Calculated properties

With HSE06+D3(BJ), we obtain for TaMo₃S₆Se₂ (space group P6̄m2) a density of states within about 0.4 eV of the Fermi energy of 0.149 states/eV per atom.

With HISS, we obtain for the (001) surface of CaTiF6 (space group Fm-3m) (4.1 Å film) an ionisation energy of 11.5 eV.